{"compound": "K2Na2SiO4", "space_group": "C2/m, monoclinic", "method": "HSE06", "average nearest-neighbor distance at the 6-coordinate Si site [Å]": 1.926}
{"compound": "Sc4SiO8", "space_group": "C2/m, monoclinic", "method": "r2SCAN", "average nearest-neighbor distance at the 6-coordinate Si site [Å]": 1.856}
{"compound": "Cd2SiO4", "space_group": "C2/m, monoclinic", "method": "r2SCAN", "average nearest-neighbor distance at the 6-coordinate Si site [Å]": 1.846}